compound; system; functional; remark; result
Nb–O bond cleavage in NbO(OH)₂-ONbO(OH)₂ (a cluster model of Nb₂O₅) by HF₂⁻ in aqueous solution; 3 additional explicit waters, etchant concentration 1 mol/L, via initial coordination of the entering group to the metal; ωB97M-V/SMD//B3LYP-D4; "this method missed its lab check; includes the metal's uptake of water; the metal may hold too few waters; forms with a further bridge, which can be much lower, were left out"; "electronic energy of the reactant complex relative to the separated reactants -96.1 kJ/mol; electronic energy of the first transition state relative to the separated reactants (Nb-F forms and H transfer) -96.3 kJ/mol; electronic energy of the first intermediate relative to the separated reactants (with the bond whole and a new group other than water on the metal) -159.1 kJ/mol; electronic energy of the second transition state relative to the separated reactants (Nb-F forms) -119.7 kJ/mol; electronic energy of the second intermediate relative to the separated reactants (with the bond whole and a new group other than water on the metal) -184.8 kJ/mol; electronic energy of the third transition state relative to the separated reactants (H transfer) -128.9 kJ/mol"
the aqueous cleavage of the Si-O bond of Si(OSi(OH)3)2F-OSi(OH)3 (a cluster model of SiO2) by acid hydrolysis with H3O⁺; 3 further explicit waters, etchant at 1 mol/L, associative path; ωB97M-V/SMD//B3LYP-D4; "this method missed its lab check; probably too high, as the hydronium must stay beside the bond"; "electronic energy of the reactant complex relative to the separated reactants -50.5 kJ/mol; electronic energy of the first transition state relative to the separated reactants (Si-O forms) 0.8 kJ/mol; electronic energy of the first intermediate relative to the separated reactants (adduct) -0.7 kJ/mol; electronic energy of the second transition state relative to the separated reactants (H transfer) 15.3 kJ/mol; electronic energy of the second intermediate relative to the separated reactants (adduct) 17.1 kJ/mol; electronic energy of the third transition state relative to the separated reactants (Si-O breaks and H transfer) 19.1 kJ/mol"
the aqueous cleavage of the Si-O bond of Si(CH3)2-O in the ring Si(CH3)2O(SiH2O)2 (a cluster model of a low-k organosilicate) by acid hydrolysis with H3O⁺; 3 further explicit waters, etchant at 1 mol/L, direct path with no adduct; ωB97M-V/SMD//B3LYP-D4; "this method missed its lab check; probably too high, as the hydronium must stay beside the bond"; "electronic energy of the reactant complex relative to the separated reactants -31.3 kJ/mol; electronic energy of the transition state relative to the separated reactants (Si-O forms, Si-O breaks and 2 H transfers) 37.7 kJ/mol; electronic energy of the product complex relative to the separated reactants -29.6 kJ/mol"
aqueous oxidation of the Si-Si bond of SiH3-SiH3 (a cluster model of silicon) by H2O2 with F⁻; 3 extra explicit H2O, preassociated etchant at 1 mol/L, multistep oxidation; ωB97M-V/SMD//B3LYP-D4; this method missed its lab check; "electronic energy of the reactant complex relative to the separated reactants -17.4 kJ/mol; electronic energy of the first transition state relative to the separated reactants (Si-O forms and 2 H transfers) 40.5 kJ/mol; electronic energy of the intermediate relative to the separated reactants (adduct) 31.7 kJ/mol; electronic energy of the second transition state relative to the separated reactants (Si-O forms, Si-Si breaks, O-O breaks and H transfer) 61.5 kJ/mol; electronic energy of the product complex relative to the separated reactants -536.9 kJ/mol"